With r²SCAN+SOC, we obtain for a neutral N vacancy (VN) (site 2 of 6) in Ga2InN6Sc3 (Cm, monoclinic) (24-atom cell) a calculated maximum bandgap in the neighbourhood of the Fermi energy of 0.738 eV and a calculated energy of the lowest unoccupied state relative to the highest occupied state of 0.000 eV.
Calculations on a (100)-oriented surface of AlGeNa (P4/nmm, tetragonal) (8.3 Å film) with r2SCAN yield a calculated energy band gap of 0.20 eV.
With PBEsol, we obtain for Al3Co (Pm-3m, cubic) a volume per atom of 13.3 Å³ per atom.
With PBEsol, we obtain for GeMoSi3Ti3 (Pmm2, orthorhombic) (under -2.4% of biaxial strain in the (001) plane (on the ordered crystal's own axes)) a lattice parameter a of 3.415 Å, a lattice parameter b of 4.316 Å and a lattice constant c of 7.725 Å.
With PBE, we obtain for a two-dimensional (2D) nanosheet of PbSb2Te4 a conduction-band effective mass of 0.10 m_0.
Calculations on a (100)-oriented surface of ZnZr2 (I4/mmm, tetragonal) (4.9 Å film) with PBE yield a vacuum work function of 3.46 eV.
Calculations on a (111) thin film of CaF2 (calcium difluoride) (about 13 Å thick) with PBE yield an EA of 1.42 eV.
Calculations on a neutral Ga interstitial in GaAl6PAs6 (Imm2) (28-atom cell, from the pure elements) with LDA (remark: doubtful: it includes the strain energy of another functional's geometry) yield a formation energy of 2.24 eV.